Calculated properties

Task: estimate the r2SCAN meta-GGA result for Be_Al at a c-type screw threading dislocation in AlN (space group P6₃mc, hexagonal) ([0001] Burgers vector, [0001] line, energetically preferred core among those found, defect–defect distance along the line 10.0 Å) (remark: this method missed its lab check in Si).
Answer: dislocation binding energy for a Fermi level 1.18 eV above the valence band maximum, positive if attractive 4.04 eV and dislocation binding energy for a Fermi level 3.33 eV above the valence band maximum, positive if attractive 2.18 eV

Q: What does HSE06 on r2SCAN geometries give for copper on the silicon sublattice at the C-core 90° Shockley partial dislocation in SiC (space group F4̄3m, cubic) (Burgers vector 1/6⟨112⟩, line along ⟨110⟩, glide plane (111), core structure: glide set, with the double-period reconstruction, one defect per 12.3 Å of line) (remark: the same calculation in r2SCAN missed its lab check in Si)?
A: The dislocation binding energy for a Fermi level 0.55 eV above the valence band maximum, positive if attractive is 1.83 eV and the dislocation binding energy for a Fermi level 2.23 eV above the valence band maximum, positive if attractive is 1.52 eV.